Simulation summary

one lithium atom on an unsupported 1H-MoS₂ monolayer with two neighbouring sulfur vacancies on the upper side by r2SCAN+rVV10 (remark: not checked against measurements) -> permeation barrier through the sheet from the upper side, relative to the adsorption site where the atom lands 4.61 eV, energy barrier for penetration through the sheet from below, measured from the landing site 4.58 eV
single Rh atom on S-deficient freestanding monolayer 1T-ZrS₂, one S atom removed from the top surface by HSE06+rVV10 on r2SCAN+rVV10 geometries (remark: not checked against measurements) -> permeation barrier through the sheet from the upper side, relative to the adsorption site where the atom lands 0.98 eV, energy barrier for penetration through the sheet from below, measured from the landing site 1.75 eV
one manganese atom on an unsupported 1H-phase NbS₂ monolayer with one sulfur vacancy on the upper side by RPBE on rev-vdW-DF2 geometries (remark: not checked against measurements; assumes that the spin changes freely) -> permeation barrier through the sheet from the upper side, relative to the adsorption site where the atom lands 1.72 eV, energy barrier for penetration through the sheet from below, measured from the landing site 2.02 eV
single Sc atom on freestanding pristine monolayer WS₂ in the 1H phase by HSE06+rVV10 on r2SCAN+rVV10 geometries (remark: not checked against measurements; assumes that the spin changes freely) -> through-plane migration barrier across the sheet from the landing site 3.46 eV
single Bi atom on free-standing monolayer 1H-TaS₂ with one S of the top layer substituted by O by r2SCAN+rVV10 on rev-vdW-DF2 geometries (remark: not checked against measurements; noisy, as this method makes the sheet falsely magnetic) -> permeation barrier through the sheet from the upper side, relative to the adsorption site where the atom lands 5.22 eV, energy barrier for penetration through the sheet from below, measured from the landing site 5.26 eV
one Ti atom on a free-standing h-BN sheet, one layer thick, with a 21.8° grain boundary built from 5-7 dislocation cores with B-B bonds by RPBE on r2SCAN+rVV10 geometries (remark: not checked against measurements; assumes that the spin changes freely) -> permeation barrier through the sheet from the upper side, relative to the adsorption site where the atom lands 1.96 eV, energy barrier for penetration through the sheet from below, measured from the landing site 1.96 eV
one Ta atom on a free-standing h-BN sheet, one layer thick, with a 21.8° grain boundary built from 5-7 dislocation cores with N-N bonds by HSE06+rVV10 on r2SCAN+rVV10 geometries (remark: not checked against measurements; a trap on the path costs more to leave; from below, a trap on the path costs more to leave) -> permeation barrier through the sheet from the upper side, relative to the adsorption site where the atom lands 1.09 eV, energy barrier for penetration through the sheet from below, measured from the landing site 1.24 eV
single Ta atom on freestanding 1H-MoS₂ monolayer with an S divacancy formed by removing the top and bottom S atoms of one column by r2SCAN+rVV10 (remark: not checked against measurements) -> through-plane migration barrier across the sheet from the landing site 3.59 eV
one Au atom on free-standing graphene with a divacancy by RPBE on r2SCAN+rVV10 geometries (remark: not checked against measurements; leaving the opening costs more) -> through-plane migration barrier across the sheet from the landing site 0.00 eV
one Na atom on free-standing monolayer h-BN with a single B vacancy whose 3 rim atoms are replaced by O by HSE06+rVV10 on r2SCAN+rVV10 geometries (remark: not checked against measurements) -> through-plane migration barrier across the sheet from the landing site 3.44 eV
single Al atom on unsupported 1H-phase WSe₂ monolayer with a W vacancy and three of the Se atoms bonded to it also missing, cut from the upper face by RPBE on r2SCAN+rVV10 geometries (remark: not checked against measurements; a trap on the path costs more to leave; from below, a trap on the path costs more to leave; leaving the opening costs more) -> permeation barrier through the sheet from the upper side, relative to the adsorption site where the atom lands 0.10 eV, energy barrier for penetration through the sheet from below, measured from the landing site 0.98 eV
single Y adatom on free-standing graphene containing a reconstructed V2(555-777) divacancy by HSE06+rVV10 on r2SCAN+rVV10 geometries (remark: not checked against measurements; an electronic state is unsure) -> through-plane migration barrier across the sheet from the landing site 6.57 eV
one Ru atom on free-standing monolayer 1H-NbS2 with one S vacancy in the upper face by rev-vdW-DF2 (remark: not checked against measurements; a trap on the path costs more to leave; from below, a trap on the path costs more to leave) -> permeation barrier through the sheet from the upper side, relative to the adsorption site where the atom lands 1.62 eV, energy barrier for penetration through the sheet from below, measured from the landing site 1.43 eV
one Al atom on free-standing pristine monolayer 1H-MoS2 by RPBE on r2SCAN+rVV10 geometries (remark: not checked against measurements) -> through-plane migration barrier across the sheet from the landing site 3.80 eV
single Nb adatom on suspended graphene with a tetravacancy made by removing one C atom and its three neighbours, each of its 6 edge atoms terminated by one H by HSE06+rVV10 on r2SCAN+rVV10 geometries (remark: not checked against measurements; leaving the opening costs more) -> through-plane migration barrier across the sheet from the landing site 0.31 eV
isolated Co adatom on free-standing graphene containing a Stone-Wales defect by RPBE on r2SCAN+rVV10 geometries (remark: not checked against measurements) -> through-plane migration barrier across the sheet from the landing site 2.56 eV
single Cr atom on a freestanding h-BN sheet, one layer thick, with one B atom removed by RPBE on r2SCAN+rVV10 geometries (remark: not checked against measurements; leaving the opening costs more) -> through-plane migration barrier across the sheet from the landing site 1.45 eV
one Cu atom on free-standing pristine monolayer 1H-MoTe2 by r2SCAN+rVV10 (remark: not checked against measurements; a trap on the path costs more to leave) -> through-plane migration barrier across the sheet from the landing site 0.59 eV
one Ni atom on free-standing monolayer 1H-MoTe2 with O in place of one Te of the upper face by HSE06+rVV10 on r2SCAN+rVV10 geometries (remark: not checked against measurements) -> permeation barrier through the sheet from the upper side, relative to the adsorption site where the atom lands 0.59 eV, energy barrier for penetration through the sheet from below, measured from the landing site 0.73 eV
single Ru atom on freestanding pristine monolayer WSe₂ in the 1H phase by rev-vdW-DF2 on r2SCAN+rVV10 geometries (remark: not checked against measurements; assumes that the spin changes freely) -> through-plane migration barrier across the sheet from the landing site 1.25 eV
single V adatom on a free-standing pristine hexagonal SiO₂ bilayer by RPBE on r2SCAN+rVV10 geometries (remark: not checked against measurements) -> through-plane migration barrier across the sheet from the landing site 0.81 eV
Rh adatom on a free-standing 1H-MoS₂ monolayer with a single top-side S vacancy, biaxially stretched by 2% by RPBE on r2SCAN+rVV10 geometries (remark: not checked against measurements) -> permeation barrier through the sheet from the upper side, relative to the adsorption site where the atom lands 3.79 eV, energy barrier for penetration through the sheet from below, measured from the landing site 2.27 eV
single Ir atom on free-standing monolayer 1H-TaS₂ with one S of the top layer substituted by O by r2SCAN+rVV10 on rev-vdW-DF2 geometries (remark: not checked against measurements; a trap on the path costs more to leave; from below, a trap on the path costs more to leave; noisy, as this method makes the sheet falsely magnetic) -> permeation barrier through the sheet from the upper side, relative to the adsorption site where the atom lands 1.91 eV, energy barrier for penetration through the sheet from below, measured from the landing site 2.33 eV
one tungsten atom on an unsupported 1H-phase MoSe₂ monolayer with one selenium vacancy on the upper side by r2SCAN+rVV10 (remark: not checked against measurements; assumes that the spin changes freely) -> permeation barrier through the sheet from the upper side, relative to the adsorption site where the atom lands 3.81 eV, energy barrier for penetration through the sheet from below, measured from the landing site 2.48 eV